Simulation summary

the first intermediate in the aqueous cleavage of the Si-O bond of SiF3-OB(OH)2 (a cluster model of borosilicate glass) by water (3 further explicit waters, in pure water, associative path; at this point: adduct) was studied in ωB97M-V/SMD//B3LYP-D4, where its Wiberg bond index (WBI) for the Si-O bond to the departing group equals 0.69, its IAO partial charge of the central Si equals 2.05 e and its IAO charge on the leaving O equals -0.87 e. Within ωB97M(2)//PBE0-D3(BJ), the gas-phase reaction Zr(vinyl)Cl3 → ZrCl3 + vinyl (remark: not checked against measurements) is found to have a bond-breaking enthalpy at 298 K of 332.3 kJ mol⁻¹. The reaction O-H* + TiCl4 → O-TiCl3* + HCl on amorphous TiO2 with 4.1 OH per nm² (1.46 nm² cell) was studied in rev-vdW-DF2//r2SCAN+rVV10 (remark: not checked against measurements; one patch of a glass that a learned potential made), where its reaction energy before product desorption, relative to the separated reactants equals -1.02 eV, its ΔE, separated reactants → separated products equals -0.64 eV and its desorption energy E_des of the gas-phase product equals 0.38 eV. the gas-phase ion-pair formation e⁻ + Li(dmae) → Li⁺ + dmae⁻ + e⁻ (dmae: 2-dimethylaminoethoxo) was studied in PBE0-D3(BJ)//ωB97X-D3(BJ) (remark: not checked against measurements), where its thermochemical reaction threshold ΔE(0 K) equals 7.92 eV. An O atom (neighbours Zn at 1.87 Å (which has 4 O), Ga at 1.95 Å (5 O), Zn at 2.07 Å (4 O), In at 2.28 Å (5 O); 2.17 Å from the defect) at an O vacancy (charge +2; the missing O was bonded to 1 In, 1 Ga and 2 Zn; nearest metals Zn at 1.9 Å, Ga at 2.0 Å, In at 2.0 Å, Zn at 2.7 Å and Zn at 3.7 Å) in a-In–Ga–Zn–O with cation ratio In:Ga:Zn = 2:1:1 was studied in r2SCAN (remark: not checked against measurements; a learned potential made the glass; includes a lasting rearrangement of the glass; without the cell's charged background, about 0.2 eV higher per unit of positive charge; with the core hole its sign may differ), where its initial-state O 1s core-level binding energy shift relative to the O average in the defect-free film equals 0.37 eV and its change in the atom's initial-state O 1s binding energy on introducing the defect equals 1.27 eV. A vacancy–titanium defect pair (V_Au–Ti_Au) in gold [No. 225] (in the lowest form on its migration path) was studied in RPBE (remark: the same calculation in PBEsol missed its lab check), where its relaxation volume ΔV_rel equals -9.4 Å^3. Within r2SCAN+rVV10//rev-vdW-DF2, Ir(CH2CHCH2)(CO)2(a) → Ir(CH2CHCH2)(CO)(a) + CO(a) on the iridium (211) surface (remark: this method puts whole depositions too far uphill) is found to have a reaction energy for separately adsorbed reactants and products of -0.71 eV. Within CCSD(T)//ωB97X-D3(BJ), the polar dissociation of an isolated RuF2 molecule to RuF⁺ and F⁻ by electron impact (remark: not checked against measurements) is found to have a thermochemical reaction threshold ΔE(0 K) of 10.13 eV. Within PBE0-D3(BJ)//ωB97X-D3(BJ), dissociative electron capture by gaseous FeH(CO) to give Fe(CO) + H⁻ (remark: not checked against measurements; a ground state's spin is unsure) is found to have a thermochemical reaction threshold ΔE(0 K) of 2.47 eV. a Si vacancy near the Si3N4/Si(001) interface (9.3 Å into the Si from interface 2, at a site bonded to 4 Si) was studied in HSE06 (remark: one site in one model), where its total spin moment in charge state 0 equals 0.00 μ_B and its minimum Si–Si distance across the vacancy (q = 0) equals 2.91 Å. The reaction Ru(EtCp)2 → Ru(EtCp)* + EtCp* (Ru(EtCp)2 = bis(ethylcyclopentadienyl)ruthenium) at a full inhibitor layer of 1-octanethiol (bound by OctSH → C8H17S* + ½ H2; 6.1 per nm²), less one molecule per cell, on bare (111) face of copper (1.48 nm² cell, gas at 10 Pa) was studied in transition-state theory on rev-vdW-DF2//r2SCAN+rVV10 (remark: not checked against measurements; from a constrained structure, not a true saddle; the inhibitors move aside, over an unknown barrier; with estimated vibrations), where its decadic logarithm of the rate coefficient in s⁻¹ for reaction out of the adsorbed state at 250 °C equals -46.7. Within r2SCAN on r2SCAN+rVV10 geometries, the reaction La-O + H2O → La-OH + H-O of one molecule with one La-O bond in non-crystalline La2Si2O7 (at one 2.43 Å bond picked as typical, with the attacked La bonded to 8 O, and the leaving O to 1 Si and 2 La at angles of 108° and 157° to the bond) (remark: the same calculation in r2SCAN+rVV10 missed its lab check on reaction energies; a learned potential made the glass; other bonds change too; the search is unsure in glasses with a metal) is found to have a ΔEr with respect to the isolated gas molecule and the empty glass host (exothermic if < 0) of -0.13 eV. Within r2SCAN, substitutional lithium in cubic diamond (carbon) (charge -3) (remark: such values missed their lab check) is found to have a mean C 1s BE shift vs. defect-free bulk in the initial-state approximation (3 atoms 1.7 Å from the defect centre, lower-valued of 2 groups at this distance) of -5.91 eV, an initial-state C 1s core-level binding energy shift relative to the pristine crystal for an atom 1.7 Å from the defect center (higher value of 2 inequivalent site types at that distance) of -5.85 eV and a C 1s binding-energy shift from the defect-free crystal in the initial-state approximation (average of 11 atoms 2.5 Å from the defect center) of -2.64 eV. An In atom (bonded to 5 O at 2.06 to 2.25 Å) in amorphous InGaZnO4 of low density (5.53 g/cm³) (defect-free, quenched sample 1) was studied in r2SCAN (remark: such values missed their lab check, which had only other elements; a learned potential made the glass), where its ¹¹⁵In C_Q equals 275 MHz and its quadrupole asymmetry parameter η equals 0.12. Within LDA, polar orthorhombic (Pca21) HfO2 with Y on 6.25% of the cation sites and compensating vacancies on 1.56% of the O sites ((111) film at -2% biaxial strain, one quasi-random Hf30Y2O63 cell, single domain, axis 1 the long one and 3 along the polarization as counted from fluorite) (remark: not checked against measurements) is found to have an elastic stiffness C11 of 443 GPa, an elastic stiffness C22 of 414 GPa, an elastic stiffness C33 of 398 GPa, an elastic stiffness C23 of 148 GPa, an elastic stiffness C13 of 158 GPa and an elastic stiffness C12 of 195 GPa. Sb substituting for P at the (110) antiphase boundary in indium phosphide [No. 216] (after sliding sideways from the ideal structure, charge 0) was studied in HSE06 on r2SCAN geometries (remark: not checked against measurements; the reference site may not be converged), where its segregation energy at the site closest to the fault plane (negative = bound) equals -0.176 eV. Within HSE06, self-trapped holes (a peroxide at charge +2) in amorphous In-Ga oxide (In:Ga = 1:1) (on atoms within a few Å of an O site at the top of the valence band, originally bonded to In at 2.00 Å, In at 2.04 Å) (remark: a learned potential made the glass; not checked against measurements, and a related check on crystals missed; a single hole may be bound too weakly; one site in one model; includes a lasting rearrangement of the glass) is found to have a (+1/+2) double donor level below the conduction band of 1.25 eV and a (+1/+2) double donor level above the valence band of 1.25 eV. the activated complex in the gas-phase reaction between WF6 and Si(OSiH3)3 yielding WF5 and SiF(OSiH3)3 (doublet path; second reactant: a molecular model of an E′ centre, which is a threefold Si with an unpaired electron; surface modeled: silica) was studied in ωB97X-D3(BJ), where its absolute value of the imaginary frequency equals 570 cm⁻¹, its W–Si bond length (additional bond between the reactants) equals 3.91 Å, its MBO of the extra W–Si bond between the two reactants equals 0.21, its Hirshfeld charge of the first reactant fragment equals -0.09 e and its net spin population on the first reactant fragment equals 0.29. A random distribution of ruthenium vacancies in ruthenium aluminide [No. 221] (11.8 per 100 lattice sites, or 24% of the Ru sites) was studied in PBEsol, where its d_min(Ru–Ru) equals 2.87 Å, its closest Ru···Al contact equals 2.43 Å and its d_min(Al–Al) equals 2.82 Å. the gas-phase reaction BH2(OiPr) → BH2 + OiPr was studied in a collision-limit estimate on ωB97M(2)//PBE0-D3(BJ) (remark: not checked against measurements), where its upper bound on log10(k∞/s⁻¹) at 200 °C equals -47.0, its upper bound on log10(k∞/s⁻¹) at 300 °C equals -35.4 and its upper bound on log10(k∞/s⁻¹) at 400 °C equals -27.3. An O atom (bonded to C, and to Si of the surface) of intact adsorbed MeCHO on amorphous Si3N4 with areal densities of 4.3 × 10¹⁴ NH2/cm² and 4.3 × 10¹⁴ NH/cm² (coverage 0.86 per nm²) was studied in HSE06 ΔSCF on r2SCAN+rVV10 geometries (remark: its lab check passed, but had no case like this; one small patch, and a learned potential made the glass; the surface is metastable, as it has a lower form; at best metastable, as a reacted form is lower), where its oxygen 1s ionisation energy referred to the adsorbate-free surface's vacuum level after calibration against a single measured line equals 535.02 eV. An O atom (bonded to 3 In and 1 Ga; 2.63 Å from the defect) at interstitial H (charge -1; as a hydroxyl; nearest metals Zn at 2.3 Å, In at 2.5 Å, In at 2.6 Å, In at 2.6 Å and In at 2.8 Å) in a-In–Ga–Zn–O with cation ratio In:Ga:Zn = 4:1:1 was studied in r2SCAN (remark: such values missed their lab check; a learned potential made the glass; it may ionize in a larger cell; metals trap two of the electrons, and in HSE06 such forms are almost never as stable as charge +1), where its oxygen-17 quadrupolar coupling C_Q equals 2.70 MHz and its quadrupole asymmetry parameter η equals 0.44. the gas-phase reaction InFCl2 → InFCl + Cl was studied in PBE0-D3(BJ) (remark: not checked against measurements), where its bond-breaking enthalpy at 298 K equals 349.4 kJ mol⁻¹ and its reaction entropy change at 298 K, 1 bar equals 136 J/(mol K). An ordered monolayer of the amine C10H6F17N (R-NH2 → RNH2*, R = 1H,1H,2H,2H-perfluorodecyl) on bare (-111) surface of the monoclinic polymorph of HfO2 (3.44 molecules per nm², 3 per cell) was studied in rev-vdW-DF2 (remark: not checked against measurements), where its energy change per molecule on reaction of the gas with the uncoated surface (negative if energy is released) equals -1.83 eV and its grafting energy per unit area from the vapour onto the ungrafted surface (negative = favourable) equals -6.3 eV/nm². Within r2SCAN+rVV10, Be/W co-substituted rutile TiO2 (1 Be and 1 W per 8 f.u., each replacing one Ti) (lowest arrangement found, stress-free, space group P1, the ideal rutile cell's axes a ≤ b) (remark: not checked against measurements; the rutile cell is partly reconstructed; the cell is polar, so this may be a frozen ferroelectric's response; undoped rutile TiO2 comes out much too soft; includes local shifts around the defects) is found to have a P_ion (formal charges) of 20.8 μC/cm². Within HSE06, Cu on Ga's site in free-standing monolayer GaS (remark: such sites, shapes and spins missed their lab check) is found to have an overall spin moment when the charge is +2 of 0.0 μ_B, a nearest-neighbour Cu–S distance in charge state +2 of 2.21 Å, a Bader net charge on copper in charge state +2 of 0.46 e, an overall spin moment when the charge is +1 of 1 μ_B, a nearest-neighbour Cu–S distance in charge state +1 of 2.17 Å and a Bader net charge on copper in charge state +1 of 0.67 e. The band of the rock of CH3 bonded to Si (the 3rd highest in wavenumber of 3 such; 2 modes per cell) at the reacting site after the step N-H* + SiMe3(NMe2) → N-SiMe3* + HNMe2 on Si(100)-(2×1), with one NH2 and one H on each dimer, and every NH2 on the same side of the row (1.2 nm² cell) was studied in rev-vdW-DF2 (remark: the product may have lower forms), where its mean harmonic wavenumber weighted by IR intensity equals 653 cm⁻¹. the sublimation of crystalline W4Cl16S4 as intact molecules (molecular crystal, space group P21/c, 2 formula units per primitive cell) was studied in rev-vdW-DF2 (remark: this method missed its lab check on differences between like compounds; probably too high, as the crystal has no thermal expansion or disorder), where its S_gas − S_solid at 298 K and 1 bar equals 333 J/(mol K). Mn at the (11-22)[1-100] symmetric tilt grain boundary in hcp Ru (substituting for Ru, 4.23 solute atoms per nm²) was studied in r2SCAN, where its closest Mn-Ru approach equals 2.61 Å, its Bader-analysis charge state of the manganese solute (negative = electrons gained) equals 0.72 e, its normal expansion relative to the clean grain boundary equals -0.01 Å and its magnetic moment at the Mn solute site equals 3.32 μ_B. the third transition state in the aqueous cleavage of the Si-O bond of SiF2-O in the ring SiF2O(SiH2O)3 (a cluster model of SiO2) by HF2⁻ (3 further explicit waters, etchant at 1 mol/L, associative path; at this point: H transfer) was studied in B3LYP-D4/C-PCM, where its length of the Si–O bond to the leaving group equals 1.869 Å and its absolute value of the imaginary frequency equals 525 cm⁻¹. the gas-phase reaction Ni(CO)3(NMe3) → Ni(CO)3 + NMe3 was studied in PBE0-D3(BJ), where its interatomic distance from nickel to the nitrogen atom of the leaving ligand in the reactant equals 2.131 Å, its total bond order to the leaving ligand (Wiberg-Mayer analysis) equals 0.13, its inverse compliance constant of the breaking bond equals 77 N/m, its q_Bader(leaving ligand) in the reactant equals 0.12 e and its electronic dissociation energy to unrelaxed fragments equals 107 kJ mol⁻¹. Within r2SCAN, Se on O's site in beta-Ga2O3 [C2/m] (threefold (two octahedral Ga neighbors) O site, neutral) is found to have a distance between Se and its nearest Ga neighbour of 2.28 Å, a Se–Ga stretching force constant for the nearest Ga atom of 11.0 eV/Å², a distance from Se to each of its 2nd to 3rd closest Ga neighbors of 2.36 Å and a Se–Ga stretching force constant for the 2nd to 3rd nearest Ga atoms of 8.1 eV/Å².